First-principles data

Within r²SCAN, Cu migration by the vacancy mechanism in Ag (Fm-3m) (on Ag's site, paired with a vacancy of Ag) is found to have a QTAIM (Bader) net atomic charge of Cu at the saddle point of 0.13 e, a m_Cu at the TS of 0 μ_B, a relaxation volume at the saddle point of -7.5 Å3 and a nearest copper-silver distance at the transition state of 2.56 Å.
Within r2SCAN on r2SCAN+rVV10 geometries, a surface Cu atom (bonded to 9 Cu, and to 2 C of the adsorbate; 0.2 Å above the adsorbate-free surface's top heavy atom) beside intact adsorbed tricarbonyl(1,3-cyclohexadiene)ruthenium on clean (111) surface of copper (adsorbate coverage of 1.14 per nm²) (remark: partly dissociated, with a bond stretched by over 18%; at best metastable, as a reacted form is lower) is found to have an initial-state Bader charge of Cu (no core hole) of 0.12 e and a Bader charge on Cu in the core-hole state, including the charge of the hole of 0.61 e.